Calculated properties

## AlN, (Si(Al) + V(Al)) complex, charge +1, spin 3/2, about C1 symmetry, nucleus: Al with 4 N at 1.86 to 1.92 Å, 4.6 Å from the atom with the most spin
PBEsol on HSE06 geometries results
remark: the ground state is unsure
quadrupole coupling eQVzz/h of ²⁷Al: -4.82 MHz
net spin on the atom (in its Voronoi cell): 0.000 electrons